Calculated properties

Compound & Space group & Case & Functional & Remark & Result \\
\hline
the reaction cyclo[C(CH3)(CHC(CH3)(O))OSi]* → SiC(CH3)(CHC(CH3)(O))(O)* on Rh(100) & - & - & harmonic transition-state theory on r²SCAN+rVV10//rev-vdW-DF2 & the same calculation in rev-vdW-DF2 missed its lab check on barriers; further bonds break past the saddle & log10 of the forward rate constant in s⁻¹ at 200 °C -10.9; log10 of the forward rate constant in s⁻¹ at 300 °C -6.8; log10 of the forward rate constant in s⁻¹ at 400 °C -4.0; log10 kr (s⁻¹) for the reverse reaction at 300 °C 8.7 \\
a-InGaZnO (In:Ga:Zn = 4:2:3) & - & O atom (neighbours Zn at 1.88 Å (which has 3 O), Zn at 1.97 Å (4 O), In at 2.00 Å (4 O); 2.32 Å from the defect) at an O vacancy holding one H (charge 0; as H on metal; the missing O was bonded to 2 In and 1 Zn; nearest metals Zn at 1.9 Å, In at 1.9 Å, In at 2.9 Å, In at 2.9 Å and Ga at 3.2 Å) & HSE06 on r²SCAN geometries & a learned potential made the glass; this form is never the stable one in HSE06 & atomic s spin population ρs in the PAW sphere 0.002 electrons; p contribution to the atom's net spin in its projector augmented-wave (PAW) sphere 0.046 electrons \\
isolated Zn adatom at the B-type step (triangular microfacet) on Al(111) & - & - & transition-state theory on PBEsol with r²SCAN+rVV10's prefactor & the same calculation in r2SCAN+rVV10 missed its lab check on barriers & per-path rate constant for interlayer hopping down the step at 25 °C 3.9e+10 s⁻¹ \\
ZrHfO4 & Pc, monoclinic & C_O–Y_Zr complex, polar orthorhombic phase, Hf and Zr in alternate (001) planes, charge +2, spin 1/2, on the O site with 2 Hf and 2 Zr at a mean 2.19 Å, about C1 symmetry, nucleus: Hf with 7 O at 2.03 to 2.27 Å, 3.23 Å from the atom with the most spin & PBEsol on HSE06 geometries & the isotropic part lacks core polarization & isotropic component of the ¹⁷⁷Hf hyperfine tensor 32.8 MHz; dipolar ¹⁷⁷Hf hyperfine coupling constant T (A∥ = a_iso + 2T) 2.10 MHz \\
CrSi2 & P6222, hexagonal & C40 crystal, stretched in the [2-1-10] direction, cell otherwise free to relax & RPBE & - & true tensile stress σ at ε = 15% 28.6 GPa; true tensile stress σ at ε = 17.5% 28.8 GPa; true tensile stress σ at ε = 20% 28.1 GPa \\
rutile SnO2 & P42/mnm, tetragonal & N_O–N_O complex, charge +2, spin 1, about C1 symmetry, nucleus: Sn with 5 O at 2.01 to 2.08 Å and 1 N at 2.24 Å, 2.93 Å from the atom with the most spin & DFT-HSE06 & the isotropic part lacks core polarization & A(¹¹⁹Sn) principal value (smallest in magnitude) -413 MHz; intermediate-magnitude principal value of the ¹¹⁹Sn hyperfine tensor -414 MHz; largest-magnitude ¹¹⁹Sn A-tensor principal component -492 MHz \\
SiO2(101) (α-cristobalite, 4.9 OCH3 nm⁻²) & - & C atom (in CH3; bonded to 3 H, and to C of the surface) of reacted InMe3 (split into C2H6In (on O) and C2H6 (with CH3 from the slab, with no bond to the surface)), θ = 0.61 nm⁻² & r²SCAN ΔSCF on r²SCAN+rVV10 geometries & its lab check passed, but had no case like this; other products may be lower & EB(C 1s) (adsorbate-free surface E_vac = 0, calibrated to one experimental line) 289.69 eV \\
a-InGaZnO (In:Ga:Zn = 1:4:1) & - & Zn atom (bonded to 4 O at 1.97 to 2.04 Å), quenched structure 6, no defects & r²SCAN with semicore states & such values missed their lab check; a learned potential made the glass & ⁶⁷Zn quadrupolar coupling constant C_Q 31.6 MHz \\